Computed values

Within r2SCAN+rVV10, the reaction O-H* + NiCp2 → O-Ni(C5H5)* + CpH (first ligand exchange) on α-cristobalite SiO2(101) with 4.9 single silanols per nm² (1.63 nm² cell) (remark: not checked against measurements) is found to have an adsorption energy before reaction (negative if bound) of -0.67 eV, a reaction energy (from the separated reactants to the separated products) of 0.62 eV, a reaction energy (from the separated reactants to the separated products, at the best site found) of 0.43 eV, a reaction energy (from the separated reactants to the adsorbed products, before desorption) of -0.21 eV and a desorption energy of the gaseous product of 0.83 eV.
Within HSE06-D3(BJ)//r2SCAN+rVV10, the reaction Ge2H6(g) + H* → GeH3* + GeH4(g) (exchange with a surface group; the molecule's Ge atom gives one of its own H atoms to the leaving group, and takes the surface's) at a surface Ge atom next to Si on H-passivated Si(001)-(2×1) (cell cross-section 2.36 nm² parallel to the surface) (remark: not checked against measurements) is found to have an adsorption energy before reaction (negative if bound) of -0.54 eV, a reaction energy (from the separated reactants to the separated products) of -0.38 eV, a reaction energy (from the separated reactants to the adsorbed products, before desorption) of -0.70 eV and a desorption energy of the gaseous product of 0.32 eV.